the aqueous cleavage of the Si-O bond of Si(OH)2-O in the ring Si(OH)2O(SiH2O)2 (a cluster model of strained SiO2) by H3PO4 (3 further explicit waters, etchant at 1 mol/L, associative path) was studied in ωB97M-V/C-PCM//B3LYP-D4 (remark: this method missed its lab check), where its Gibbs energy of activation at 25 °C taken as the largest increase from the reactants or any preceding minimum equals 81.7 kJ/mol and its log10 of the per-bond transition state theory rate in s⁻¹ at 25 °C in 1 M etchant equals -1.5.
Within r2SCAN-D4/SMD//B3LYP-D4, aqueous Si-O scission with HF as the etching species (Si(OH)2F-OSiH3 cluster for SiO2) (associative attack at 1 molar etchant, with 3 more water molecules included explicitly) (remark: this method missed its lab check) is found to have a Gibbs energy of activation at 25 °C taken as the largest increase from the reactants or any preceding minimum of 37.7 kJ/mol and a log10 of the per-bond transition state theory rate in s⁻¹ at 25 °C in 1 M etchant of 6.2.
Within LC-ωPBE-D3(BJ)/SMD//B3LYP-D4, the Si-O bond-breaking reaction between H2O and Si(OH)F2-OH in liquid water (microsolvated by 3 additional waters, in pure water, associative channel, not the lowest located) (remark: this method missed its lab check; the vibrations don't confirm a saddle) is found to have a Gibbs energy of activation at 25 °C taken as the largest increase from the reactants or any preceding minimum of 66.2 kJ/mol.
Within DLPNO-CCSD(T)/CBS//B3LYP-D4 plus ωB97M-V/SMD solvation, the aqueous oxidation of the Si-As bond of SiH2(OH)-AsH2 (a cluster model of arsenic-doped silicon) by H2O2 (3 additional explicit water molecules, 1 M etchant, stepwise oxidation, alternative to the lowest pathway found) (remark: this method missed its lab check) is found to have a Gibbs energy of activation at 25 °C taken as the largest increase from the reactants or any preceding minimum of 110.4 kJ/mol.
the aqueous-phase reaction of F⁻ with SiH2(OH)-SiH2OH (Si cluster model) that breaks the Si-Si bond (3 additional explicit water molecules, 1 M etchant, associative pathway, not the lowest path found) was studied in LC-ωPBE-D3(BJ)/SMD//B3LYP-D4 (remark: this method missed its lab check), where its Gibbs energy of activation at 25 °C taken as the largest increase from the reactants or any preceding minimum equals 92.1 kJ/mol.
Within ωB97M-V/C-PCM//B3LYP-D4, the aqueous cleavage of the Si-O bond of Si(OH)3-OSiH3 (a cluster model of SiO2) by water (helped by acetic acid) (associative attack at 1 molar etchant, with 3 more water molecules included explicitly) (remark: this method missed its lab check) is found to have a Gibbs energy of activation at 25 °C taken as the largest increase from the reactants or any preceding minimum of 88.2 kJ/mol and a log10 of the per-bond transition state theory rate in s⁻¹ at 25 °C in 1 M etchant of -2.7.
Within r2SCAN-D4/SMD//B3LYP-D4, the aqueous cleavage of the Si-O bond of Si(CH(CH3)2)(OH)2-OSiH3 (a cluster model of a low-k film or a silane's monolayer) by HF2⁻ (associative attack at 1 molar etchant, with 3 more water molecules included explicitly) (remark: this method missed its lab check) is found to have a Gibbs energy of activation at 25 °C taken as the largest increase from the reactants or any preceding minimum of 54.9 kJ/mol and a log10 of the per-bond transition state theory rate in s⁻¹ at 25 °C in 1 M etchant of 3.2.
Within LC-ωPBE-D3(BJ)/SMD//B3LYP-D4, the aqueous cleavage of the Si-O bond of SiH2(OSiH3)-OSiH3 (a cluster model of hydrogen silsesquioxane) by water (helped by H3PO4) (explicit solvation by 3 further H2O, 1 mol dm⁻³ etchant, direct mechanism involving no adduct, as an alternative to the lowest route found) (remark: this method missed its lab check) is found to have a Gibbs energy of activation at 25 °C taken as the largest increase from the reactants or any preceding minimum of 77.0 kJ/mol.
Within ωB97M-V/C-PCM//B3LYP-D4, aqueous-phase Si–H bond breaking induced by HF2⁻ in the Si(GeH3)(OH)2–H cluster representing SiGe (associative attack at 1 molar etchant, with 3 more water molecules included explicitly) (remark: this method missed its lab check) is found to have a Gibbs energy of activation at 25 °C taken as the largest increase from the reactants or any preceding minimum of 54.0 kJ/mol and a log10 of the per-bond transition state theory rate in s⁻¹ at 25 °C in 1 M etchant of 3.3.
Within LC-ωPBE-D3(BJ)/SMD//B3LYP-D4, the aqueous oxidation of the Ge-Si bond of Ge(OSiH3)3-SiH3 (a cluster model of SiGe under its native oxide) by HO2⁻ (3 further explicit waters, etchant at 1 mol/L, multistep oxidation) (remark: this method missed its lab check; another path, with a much lower barrier, may be taken instead; ωB97M-V's barriers for Ge and SiGe are far above those from measured etch rates) is found to have a Gibbs energy of activation at 25 °C taken as the largest increase from the reactants or any preceding minimum of 66.2 kJ/mol and a log10 of the per-bond transition state theory rate in s⁻¹ at 25 °C in 1 M etchant of 1.2.
the aqueous cleavage of the Si-N bond of Si(NHSiH3)3-NH2 (a cluster model of silicon nitride) by water (helped by NH4⁺) (associative attack at 1 molar etchant, with 3 more water molecules included explicitly) was studied in LC-ωPBE-D3(BJ)/SMD//B3LYP-D4 (remark: this method missed its lab check; the vibrations don't confirm a saddle; ωB97M-V's Si-N barriers are far below those from measured etch rates), where its Gibbs energy of activation at 25 °C taken as the largest increase from the reactants or any preceding minimum equals 55.5 kJ/mol and its log10 of the per-bond transition state theory rate in s⁻¹ at 25 °C in 1 M etchant equals 3.1.
Within ωB97M-V/SMD//B3LYP-D4, the aqueous cleavage of the Si-C bond of Si(OH)3-C2H5 (a cluster model of a low-k film, as made or after a plasma) by water (3 further explicit waters, in pure water, dissociative path) (remark: this method missed its lab check) is found to have a Gibbs energy of activation at 25 °C taken as the largest increase from the reactants or any preceding minimum of 205.5 kJ/mol and a log₁₀(k_TST/s⁻¹) per bond (pure H₂O, 25 °C) of -23.2.
Within r2SCAN-D4/SMD//B3LYP-D4, the oxidative attack of H2O2 on the Si–Ge bond of the Si(GeH3)2(OH)–GeH3 cluster model of SiGe in water (3 additional explicit water molecules, 1 M etchant, stepwise oxidation, alternative to the lowest pathway found) (remark: this method missed its lab check; ωB97M-V's barriers for Ge and SiGe are far above those from measured etch rates) is found to have a Gibbs energy of activation at 25 °C taken as the largest increase from the reactants or any preceding minimum of 63.1 kJ/mol.
the aqueous cleavage of the Si-O bond of Si(CH3)(OH)2-OSiH3 (a cluster model of a low-k organosilicate) by H3PO4 with H3O⁺ (3 further explicit waters, etchant at 1 mol/L, its parts already together, associative path) was studied in ωB97M-V/SMD//B3LYP-D4 (remark: this method missed its lab check), where its Gibbs energy of activation at 25 °C taken as the largest increase from the reactants or any preceding minimum equals 75.3 kJ/mol and its log10 of the Eyring rate constant per bond (s⁻¹) at 25 °C and 1 M preassociated etchant equals -0.4.
the aqueous-phase peracetic acid oxidation of the Ge-Sn bond in a GeF3-SnH3 cluster representing GeSn (3 additional explicit water molecules, 1 M etchant, stepwise oxidation, alternative to the lowest pathway found) was studied in PBE0-D3(BJ)/SMD//B3LYP-D4 (remark: this method missed its lab check; rough, as a constrained structure stands in for a saddle), where its Gibbs energy of activation at 25 °C taken as the largest increase from the reactants or any preceding minimum equals 74.9 kJ/mol.
NH3-induced cleavage of the Si–H bond in a Si(OSiH3)3-H cluster representing native silicon oxide in water (3 additional explicit water molecules, 1 M etchant, associative pathway, not the lowest path found) was studied in LC-ωPBE-D3(BJ)/SMD//B3LYP-D4 (remark: this method missed its lab check), where its Gibbs energy of activation at 25 °C taken as the largest increase from the reactants or any preceding minimum equals 133.2 kJ/mol.